| Crystal | Space group | Case | Theory | Remark | Workfunction [eV] |
|---|---|---|---|---|---|
| (001) CrRu2 surface | C2/m, #12 | 6.0 Å thick film | r2SCAN+SOC | doubtful | 4.8 |
| (0001) Pt3In surface | P6_3/mmc, #194 | 9.2 Å thick film | GGA-PBEsol | - | 5.2 |
| (001) NbCoGe surface | Pnma, #62 | 3.5 Å thick film | vdW-DF3-opt2 | - | 4.3 |
| (11-20) Y2InP surface | R-3m, #166 | 7.7 Å thick film | HISS | - | 3.0 |
| Y3RhAl3Sn2 | P-62m | (10-10) surface, 18.6 Å film | r2SCAN+SOC | - | 3.4 |
| CrPd2O6 | C2/m, #12 | nanosheet, 3-layer slab | r2SCAN+rVV10 | - | 7.7 |
| PaCl4 | - | film with its surfaces parallel to the (001) planes, t ≈ 8 Å, outermost Cl atoms replaced with I | GGA-PBEsol | doubtful | 4.4 |
| La2Au4Ag3 | - | (001) film, about 7 Å thick (on the ordered crystal's own axes), with Pt for the outermost Au | r2SCAN meta-GGA | - | 3.7 |
| (101) Nb2Si surface | I4/mcm, #140 | 3.9 Å thick film | GGA-PBEsol | - | 4.1 |
| IrCo2Al4 | R-3m | (0001) surface, 12.9 Å film | r2SCAN meta-GGA | - | 4.6 |
| (11-20) YNi2CuGa4 surface | R-3m, #166 | 10.1 Å thick film | r2SCAN+rVV10 | - | 4.3 |
| (100) Mg5Sc3 surface | I4/mmm, #139 | 7.5 Å thick film | r2SCAN meta-GGA | - | 3.8 |
| Ca3Ir4Sn4 | I-43m | (100) surface, 8.0 Å film | r2SCAN meta-GGA | - | 4.4 |
| (10-10) MoPd5 surface | P-62m, #189 | 16.5 Å thick film | GGA-PBEsol | - | 4.9 |
| (10-10) D019 WIr3 surface | - | 19.0 Å thick film | TM | - | 5.1 |
| (11-20) Co2Al5 surface | R-3m, #166 | 6.9 Å thick film | BEEF-vdW | - | 4.4 |
| RuSn4 | Ccce | (010) surface, 11.8 Å film | HSE06 hybrid DFT | - | 4.0 |
| (001) W4AlSe8 surface | F-43m, #216 | 15.2 Å thick film | r2SCAN+D3(BJ)+SOC | - | 4.6 |
| (001) Ni3Al surface | Pmmn, #59 | 8.6 Å thick film | r2SCAN meta-GGA | - | 4.9 |
| (101) La3Zn2 surface | I4/mmm, #139 | 3.7 Å thick film | GGA-PBEsol | - | 2.9 |
| MgRh3In2 | P-3m1 | (10-10) surface, 15.5 Å film | HSE06 hybrid DFT | - | 4.3 |
| (110) ZrTi2Nb6 surface | C2/m, #12 | 8.3 Å thick film | GGA-PBEsol | - | 3.9 |
| SrLa4Pt4 | - | (100) film, about 10 Å thick (on the ordered crystal's own axes) | rVV10 | - | 3.3 |
| (0001) TaRh3 surface | R-3m, #166 | 17.7 Å thick film | r2SCAN-L | - | 4.9 |
| BaPt2Zn4 | - | film with its surfaces parallel to the (100) planes, around 8 Å in thickness, indices relative to the ordered structure's axes, outermost Zn exchanged for Mg | GGA-PBEsol | - | 3.5 |
| Nb5Ir4Pd | P4/mmm | (110) surface, 6.0 Å film | HSE06 hybrid DFT | - | 4.3 |
| (001) SrCu2In5 surface | C2/m, #12 | 12.1 Å thick film | r2SCAN meta-GGA | - | 4.3 |
| (111) La6CSb2 surface | Fm-3m, #225 | 17.3 Å thick film | mBEEF | - | 2.8 |
| Y4Zn3Al | R-3m | (10-10) surface, 7.2 Å film | r2SCAN+D3(BJ) | - | 3.3 |
| RuTlOCl4 | - | sheet | HSE06 hybrid DFT | - | 7.1 |
| (100) Cu2GeSeTe2 surface | Imm2, #44 | 8.5 Å thick film | HSE06 hybrid DFT | - | 5.2 |
| (10-10) Y3RhIn2Al3 surface | P-62m, #189 | 18.5 Å thick film | MGGAC | - | 3.7 |